At the LAK level, TaMoC2 (P4/mmm) shows an electronic density of states near the Fermi level (within about 0.4 eV) of 0.485 states/eV per atom.